DFT results

tetragonal ordered FeGa0.5Al0.5 in P4/mmm, neutral Al-on-Fe antisite defect, pure-element reservoirs, 32-atom supercell; DFT (PBEsol); formation energy: 0.8 eV
rhombohedral Sc8CS4 in R-3m, neutral S vacancy (site 2 of 2), pure-element reservoirs, 26-atom supercell; HSE06 hybrid DFT (remark: doubtful: it includes the strain energy of another functional's geometry); formation energy: 4.8 eV
Ca2FeSbO6 in P21/c, neutral Fe-on-Ca antisite, 40-atom cell, from the pure elements; r2SCAN+rVV10 (remark: not the ground state; doubtful: it includes the strain energy of another functional's geometry); formation energy: 5.2 eV
tetragonal PdKRb2F6 in I4/m, neutral Rb vacancy, pure-element reservoirs, 30-atom supercell; optB88-vdW (remark: doubtful: it includes the strain energy of another functional's geometry); formation energy: 4.3 eV
triclinic InBiSb6Te12 in P1, neutral Te vacancy (site 1 of 12), pure-element reservoirs, 40-atom supercell; r2SCAN+D4; formation energy: 1.6 eV
triclinic Hg2AgI5 in P1, neutral I vacancy (site 4 of 5), pure-element reservoirs, 32-atom supercell; WC (remark: doubtful: it includes the strain energy of another functional's geometry); formation energy: 1.5 eV
rhombohedral NiHfSi in R-3m, neutral Ni vacancy (7-fold site), pure-element reservoirs, 36-atom supercell; PET-OMat-S (machine-learned potential); formation energy: 1.3 eV
trigonal In3Ag3Ni4 in P-3m1, neutral Ni vacancy (site 2 of 2), pure-element reservoirs, 30-atom supercell; r2SCAN meta-GGA; formation energy: -0.1 eV
YNbO4 in P2/c, neutral Nb interstitial, 24-atom cell, from the pure elements; MACE-MPA-0 (machine-learned potential); formation energy: 3.2 eV
triclinic In7P5As2 in P1, neutral P vacancy (site 1 of 5), pure-element reservoirs, 28-atom supercell; r2SCAN meta-GGA; formation energy: 2.9 eV
tetragonal SnZnCdSe4 in I-4, neutral interstitial O, pure-element reservoirs, 35-atom supercell; MS-B86bl (remark: doubtful: it includes the strain energy of another functional's geometry); formation energy: 0.0 eV
triclinic GaIn6Sb7 in P1, neutral Ga-on-Sb antisite defect (site 7 of 7), pure-element reservoirs, 28-atom supercell; MACE-MPA-0 (machine-learned potential); formation energy: 0.7 eV